First-principles data

HfTiGe<sub>2</sub>(010) slab (Amm2, orthorhombic), 7.7 Å thin film by PBE → mean distance to the closest neighbouring atom 2.687 Å, geometric slab thickness excluding atomic radii 6.077 Å, shortest interatomic distance 2.635 Å
Na<sub>2</sub>Au(101) slab (I4/mcm, tetragonal), 11.2 Å thin film by PBE → mean distance to the closest neighbouring atom 2.955 Å, geometric slab thickness excluding atomic radii 9.935 Å, shortest interatomic distance 2.837 Å
CuInF4 (C2/m), (100) surface, 6.9 Å film by PBEsol → mean distance to the closest neighbouring atom 2.010 Å, geometric slab thickness excluding atomic radii 6.137 Å, shortest interatomic distance 1.849 Å
Ba2CaB2O6 (C2/m), (100) surface, 12.6 Å film by PBEsol → mean distance to the closest neighbouring atom 1.719 Å, geometric slab thickness excluding atomic radii 12.22 Å, shortest interatomic distance 1.355 Å
wurtzite GaP(10-10) slab, 6.7 Å thin film by PBE → mean distance to the closest neighbouring atom 2.321 Å, geometric slab thickness excluding atomic radii 4.953 Å, shortest interatomic distance 2.281 Å
Pd<sub>4</sub>S(100) slab (P-42<sub>1</sub>c, tetragonal), 10.2 Å thin film by r2SCAN → mean distance to the closest neighbouring atom 2.309 Å, geometric slab thickness excluding atomic radii 9.154 Å, shortest interatomic distance 2.261 Å
Al<sub>4</sub>P<sub>2</sub>AsSb(010) slab (Cm, monoclinic), 8.1 Å thin film by PBE → mean distance to the closest neighbouring atom 2.409 Å, geometric slab thickness excluding atomic radii 7.239 Å, shortest interatomic distance 2.339 Å
HfTiVN<sub>3</sub>(010) slab (Imm2, orthorhombic), 8.7 Å thin film by PBE → mean distance to the closest neighbouring atom 2.091 Å, geometric slab thickness excluding atomic radii 6.738 Å, shortest interatomic distance 2.046 Å
TiCrC<sub>2</sub>(11-20) slab (R-3m, rhombohedral), 7.3 Å thin film by r2SCAN → mean distance to the closest neighbouring atom 1.973 Å, geometric slab thickness excluding atomic radii 6.037 Å, shortest interatomic distance 1.855 Å
MnAs(100) slab (Pnma, orthorhombic), 5.4 Å thin film by PBEsol → mean distance to the closest neighbouring atom 2.422 Å, geometric slab thickness excluding atomic radii 5.074 Å, shortest interatomic distance 2.414 Å
Ca2Au2Pb (P4/mbm), (100) surface, 11.9 Å film by PBEsol → mean distance to the closest neighbouring atom 2.922 Å, geometric slab thickness excluding atomic radii 10.17 Å, shortest interatomic distance 2.822 Å
MgZnO<sub>2</sub>, (010)-cut slab, approximately 11 Å in thickness, {10-10}-oriented in the parent hexagonal frame, tin in place of the outermost magnesium by PBEsol → mean distance to the closest neighbouring atom 1.972 Å, thickness between the outermost atoms 10.33 Å, minimum distance d<sub>min</sub> from a substitution site to any atom in the rest of the slab 2.048 Å